orthorhombic Mo₄Pt₃Ag in Cmm2 | OFR2 | calculated E_g 0.0 eV
monoclinic YLuSbTe in C2/m | HISS | calculated E_g 0.0 eV
Lu3Sb2S in P-3m1 | hybrid DFT (HSE06) | calculated E_g 0.0 eV
triclinic Cs₂Sb₂STe₃ in P1 | r2SCAN+D4 | calculated E_g 1.5 eV
tetragonal ZrS in P4/nmm, +2% biaxial strain parallel to (001), zero out-of-plane strain | hybrid DFT (HSE06) | calculated E_g 0.0 eV; vs measured: unstrained ZrS (NaCl type, Fm-3m): band gap 0 eV (a metal, no gap)
MgPbHg2S4 in I-42m | GLLB-SC | calculated E_g 1.6 eV
trigonal Sc₂InN₃ in P3̄m1, uniaxial [0001] strain of +1%, laterally clamped | rSCAN | calculated E_g 1.4 eV
Hf5Co in P4/mmm | PBEsol+SOC | calculated E_g 0.0 eV
tetragonal CaLa₂Pt₃ in P4/mmm | hybrid DFT (HSE06) | calculated E_g 0.0 eV
monoclinic K₂TeSOF₄ in Cm, lattice fixed to that of Rb₂TeSOF₄ | hybrid DFT (HSE06) | calculated E_g 3.4 eV
rocksaline MgMoN₂ | optB88-vdW | calculated E_g 0.8 eV
orthorhombic BeZnSe₂ in Pna2₁, under 1.5 GPa | DFT (r2SCAN) | calculated E_g 3.3 eV
CuIn in P63/mmc, +1.5% uniaxial strain along [1-100] | hybrid DFT (HSE06) | calculated E_g 0.0 eV
monoclinic Ag₂ZnSiSSe₃ in Cm, -1.6% (100) biaxial strain | DFT (LDA) | calculated E_g 0.5 eV
Nb3Ti4Mo in P4/mmm | hybrid DFT (HSE06) | calculated E_g 0.0 eV
tetragonal Cu₂ZnSnS₄ in I4̄, ε_[001] = -1.5%, uniaxial | hybrid DFT (HSE06) | calculated E_g 1.3 eV
rhombohedral Cs₃K₂AgSb₂ in R3̄m, -1.5% (0001) biaxial strain | TPSSh | calculated E_g 1.7 eV
hexagonal MgHf₄InN₂ in P6̄m2 | hybrid DFT (HSE06) | calculated E_g 0.0 eV
Si | hybrid DFT (HSE06) | calculated E_g 1.2 eV; vs measured: band gap 1.1 eV (bulk)
cubic Fe₇Pd in Im3̄m | hybrid DFT (HSE06) | calculated E_g 0.0 eV
orthorhombic CaTiN₂ in Pmmn | RS-DDH | calculated E_g 1.4 eV
monoclinic In₂AlGaSe₄ in Cm | DFT (LDA) | calculated E_g 0.8 eV
WPt2Ni in Pmmm | DFT (LDA) | calculated E_g 0.0 eV
monoclinic IrAgCu₃ in Cm | DFT-PBEsol | calculated E_g 0.0 eV
spinel Zn₂SnO₄ | OFR2 | calculated E_g 0.5 eV
tetragonal AuInGeO₄ in I4̄, lattice fixed to that of AgInGeO₄ | MS-PBEl | calculated E_g 0.0 eV
IrAg2Co3 in P2/m | LAK | calculated E_g 0.0 eV
hexagonal Ti₄NiGaC₂ in P6̄m2 | DFT (r2SCAN) | calculated E_g 0.0 eV
orthorhombic In₄NSb₃ in Amm2 | HLE17 | calculated E_g 0.0 eV
trigonal Ga₂AlAsBi₂ in P3m1 | hybrid DFT (HSE06) | calculated E_g 0.0 eV
rhombohedral W₂TaVC₄ in R3̄m | DFT (r2SCAN) | calculated E_g 0.0 eV
tetragonal Nb₂As in I4/mmm | hybrid DFT (HSE06) | calculated E_g 0.0 eV